First-principles data

Q: What does RPBE give for the Σ83 (992)[1-10] symmetric tilt grain boundary in bcc Ta (remark: not checked against measurements; may depend on the cell's size)?
A: The work of separation into two free surfaces is 3.63 J/m2.

Task: estimate the r2SCAN meta-GGA result for the Σ9 (111)/(-1-15)[1-10] asymmetric tilt grain boundary in bcc Nb (remark: not checked against measurements; may depend on the cell's size).
Answer: work of separation into two free surfaces 3.75 J/m2

Q: What does RPBE give for the (312) twin boundary in MoSi₂ with the C11b structure (remark: not checked against measurements)?
A: The work of separation into two free surfaces is 2.31 J/m2.

Task: estimate the r2SCAN meta-GGA result for the [11̄0] asymmetric tilt Σ3 (221̄)/(001) GB of Si (diamond structure) (remark: not checked against measurements).
Answer: work of separation into two free surfaces 2.59 J/m2

Task: estimate the RPBE result for the Σ33 [11̄0] symmetrical tilt boundary with a (441) boundary plane in f.c.c. rhodium (remark: not checked against measurements; a lower structure may exist; the cut leaves faces that lie above the crystal's plain ones; may depend on the cell's size).
Answer: work of separation into two free surfaces 3.32 J/m2

Q: What does r2SCAN meta-GGA give for the (012) twin boundary in C54 TiSi2 (with a the shortest axis and c the longest) (remark: not checked against measurements)?
A: The work of separation into two free surfaces is 2.82 J/m2.

Q: What does DFT (PBEsol) give for hcp Hf (112̄5)[11̄00] symmetric tilt grain boundary (remark: not checked against measurements; a lower structure may exist; may depend on the cell's size)?
A: The work of separation into two free surfaces is 3.55 J/m2.

Task: estimate the r2SCAN meta-GGA result for the Σ35 (513)[11-2] symmetric tilt grain boundary in diamond-cubic Ge (remark: not checked against measurements).
Answer: work of separation into two free surfaces 2.13 J/m2